First-principles data

Formula  System  Functional  Remark  Longitudinal bulk acoustic wave velocity along the c axis, open circuit [km s⁻¹]
wurtzite-type ZnO with beryllium substituted on 16.7% of the cation sites  stress-free, one quasi-random Zn40Be8O48 cell  r²SCAN+rVV10  not checked against measurements  6.87
wurtzite-type AlN with ytterbium substituted on 25% of the cation sites  stress-free, one quasi-random Al36Yb12N48 cell  DFT-r2SCAN  -  7.39
wurtzite GaN alloyed with Mg and Zr at 16.7% and 16.7% of the cation sites, respectively  (0001) film at +2% biaxial strain, one quasi-random Ga32Mg8Zr8N48 cell  r²SCAN+rVV10  not checked against measurements  6.85
GaN in the wurtzite structure  (0001) film at +1% biaxial strain  DFT (LDA)  not checked against measurements  8.00
wurtzite AlN alloyed with B and Y at 12.5% and 12.5% of the cation sites, respectively  stress-free, one quasi-random Al36B6Y6N48 cell  r²SCAN+rVV10  -  9.20
wurtzite AlN with Mg on 8.33% of the cation sites and Ti on 8.33% of the cation sites  stress-free, one quasi-random Al40Mg4Ti4N48 cell  r²SCAN+rVV10  -  10.24
wurtzite ZnO alloyed with Li and B at 4.17% and 4.17% of the cation sites, respectively  stress-free, one quasi-random Zn44Li2B2O48 cell  DFT-PBEsol  not checked against measurements  6.39
wurtzite-type Al0.67Sc0.33N with yttrium substituted on 8.33% of the cation sites  (0001) film at -3% biaxial strain, one quasi-random Al28Sc16Y4N48 cell  DFT (LDA)  not checked against measurements  8.57
wurtzite Al0.67Sc0.33N alloyed with Ca and Si at 2.08% and 2.08% of the cation sites, respectively  stress-free, one quasi-random Al30Sc16SiCaN48 cell  DFT-HSE06  -  8.80